HgB2C8N8 in P-3m1 was studied in r²SCAN+rVV10, where its density of states effective mass for electrons equals 1.4 m₀, its conduction-band effective DOS at room temperature equals 4.1e+19 cm^-3, its splitting between the lowest and second-lowest conduction bands equals 0.82 eV, its effective mass of holes equals 9.6 m₀, its density-of-states mass m_d* for holes equals 18 m₀ and its valence band effective density of states N_v at room temperature equals 2e+21 cm^-3.

Within r2SCAN, Y6MgSi2S14 in P3 is found to have a K/μ of 1.96, a P-wave velocity V_P of 5.74 km/s, a shear wave velocity of 3.17 km/s, a Debye-averaged speed of sound of 3.53 km/s, a Debye temperature (Θ_D) of 382 K and a minimum lattice contribution to the thermal conductivity of 0.89 W/(m·K).

Within r2SCAN, Y2Ni4AuGe3 in P-4m2 (remark: metallic, and in good metals electrons carry most of the heat) is found to have a K/μ of 4.08, a P-wave velocity V_P of 4.59 km/s, a shear wave velocity of 1.97 km/s, a Debye-averaged speed of sound of 2.23 km/s, a Debye temperature (Θ_D) of 262 K and a minimum lattice contribution to the thermal conductivity of 0.74 W/(m·K).

YNiRhGa2 in P4/nmm was studied in r2SCAN, where its width of the hyperbolic region equals 0.00 eV and its avg. Im ε_inter for λ from 800 to 2500 nm equals 35.

BaPd2Ga2 in I4/mmm was studied in r2SCAN, where its minimum Pd–Ga interatomic distance equals 2.56 Å and its minimum Ba–Pd interatomic distance equals 3.46 Å.

Within r2SCAN, La3Mg2In4 in C2/m is found to have a minimum Mg–In interatomic distance of 2.88 Å and a minimum La–In interatomic distance of 3.33 Å.

Within r2SCAN, La2ZnAl7 in P4mm is found to have an ε′(633 nm) of -0.93 and an ε″(633 nm) of 29.

GdRuSi in P4/nmm was studied in r2SCAN, where its incompressibility equals 100 GPa.